First-principles data

compound  symmetry  functional  result
PdAs  No. 62  r²SCAN  formation enthalpy -0.29 eV per atom
VRuIrAl  No. 216  r²SCAN  imaginary part of the interband dielectric function at 3 eV 26; imaginary part of the interband dielectric function at 5 eV 10
LaCu2Zn2  No. 139  r²SCAN  average Bader volume of La 22.2 Å^3; average Bader volume of Cu 17.5 Å^3; average Bader volume of Zn 16.7 Å^3
UPuN2  R-3m  r²SCAN  U 6d orbital occupancy per atom 1.9; EF-referenced center of mass of the occupied U 6d partial DOS -3.20 eV; U 5f orbital occupancy per atom 2.7; EF-referenced center of mass of the occupied U 5f partial DOS -1.04 eV; Pu 6d orbital occupancy per atom 1.7; EF-referenced center of mass of the occupied Pu 6d partial DOS -2.57 eV
LaSc2S3  No. 164  r²SCAN  zz component of the La electric-field-gradient tensor in its principal axis system -7.87 ×10²¹ V/m²; EFG asymmetry parameter η at the La site 0.00; La NQCC (absolute value) 39.2 MHz; highest nuclear quadrupole resonance frequency of lanthanum 8.40 MHz; zz component of the Sc electric-field-gradient tensor in its principal axis system 0.05 ×10²¹ V/m²; EFG asymmetry parameter η at the Sc site 0.00
CaCu2GaSi  No. 44  r²SCAN  imaginary part of the interband dielectric function at 0.5 eV 18; imaginary part of the interband dielectric function at 0.75 eV 25; imaginary part of the interband dielectric function at 1 eV 13; imaginary part of the interband dielectric function at 1.25 eV 14; imaginary part of the interband dielectric function at 1.5 eV 18; imaginary part of the interband dielectric function at 2 eV 14
C2H3AgN4  C2/c  r2SCAN+rVV10  calculated band-gap energy 3.55 eV
Mg4Rh3Pd  No. 139  r²SCAN  Rh 4d orbital occupancy per atom 8.9; EF-referenced center of mass of the occupied Rh 4d partial DOS -1.73 eV; Pd 4d orbital occupancy per atom 9.6; EF-referenced center of mass of the occupied Pd 4d partial DOS -3.00 eV
Sc3Rh3Ge2As  P-62m  r²SCAN  optical dielectric constant (real part, 633 nm) 6.0; imaginary part of the relative permittivity at 633 nm 14
CoRhPt6  P4/mmm  r²SCAN  D(EF) with spin-orbit interaction 1.06 per eV per atom; cohesive energy Ec including the spin-orbit interaction 5.16 eV per atom
Tl2Ba3UO9  No. 164  r²SCAN  calculated band-gap energy 1.54 eV
Ba2Mg12Sn7  No. 147  r²SCAN  zz component of the Ba electric-field-gradient tensor in its principal axis system -4.97 ×10²¹ V/m²; EFG asymmetry parameter η at the Ba site 0.00; Ba NQCC (absolute value) 28.3 MHz; highest nuclear quadrupole resonance frequency of barium 14.2 MHz